First-principles data

We ran rev-vdW-DF2//r2SCAN+rVV10 on tricarbonyl(trimethylenemethane)ruthenium adsorbed on a full inhibitor layer of bis(dimethylamino)dimethylsilane (bound by SiMe2(NMe2)2 + H* → SiC4H12N* + C2H7N; 1.9 per nm²), less one molecule per cell, on native-oxide model for ruthenium consisting of a disordered RuO2 layer on Ru(0001) with 3.8 OH per square nanometre (1.57 nm² supercell) (remark: not checked against measurements; its electronic state is in doubt; one patch of a glass that a learned potential made) and found that its molecular adsorption energy (negative if bound) is -0.68 eV. When (1,3-cyclohexadiene)(p-cymene)ruthenium adsorbed on a full inhibitor layer of acetic acid (bound by AcOH + OH* → C2H3O2* + H2O; 3.4 per nm²) on amorphous SiO2 with 4.1 OH per nm² (1.45 nm² cell) is calculated with r2SCAN+rVV10 (remark: not checked against measurements; one patch of a glass that a learned potential made; the slab has a lower form), the molecular adsorption energy (negative if bound) is -0.87 eV.